DFT results

Ni9VSc2 [P4/mmm], Nb(V) defect, 1 in every 4 substituted | r²SCAN+rVV10 | density of states within about 0.4 eV of the Fermi level: 0.663 states/eV per atom
Ti2Si [P-62m] | r²SCAN | lattice constant a: 6.866 Å | lattice constant c: 3.461 Å | density: 4.365 g/cm³ | mean distance to the nearest neighbour: 2.581 Å | mean distance from Si to its 9 nearest neighbours: 2.639 Å